DFT results

Within DFT-r2SCAN, a neutral Nb-on-Hf antisite (site 2 of 3) in Hf3Ta4NbC8 (Cm) (48-atom cell) is found to have an average nearest-neighbor outward relaxation at the defect site of -0.015 angstrom and a maximum atomic displacement in the host lattice of 0.029 angstrom.
Within DFT-PBEsol, the neutral point defect V_Cr (next to 10 Al and 4 Cr) in CrAl (Pnma) (supercell size: 32 atoms) (remark: doubtful) is found to have an average nearest-neighbor outward relaxation at the defect site of -0.017 angstrom and a maximum atomic displacement in the host lattice of 0.335 angstrom.
Within DFT-r2SCAN, the neutral point defect V_O in Ca2TiO4 (Fddd) (supercell size: 28 atoms) is found to have an average nearest-neighbor outward relaxation at the defect site of 0.095 angstrom and a maximum atomic displacement in the host lattice of 0.170 angstrom.
The neutral point defect V_Ge in EuAu2Ge2 (I4/mmm) (supercell size: 25 atoms) was studied in DFT-PBEsol, where its average nearest-neighbor outward relaxation at the defect site equals -0.293 angstrom and its maximum atomic displacement in the host lattice equals 0.528 angstrom.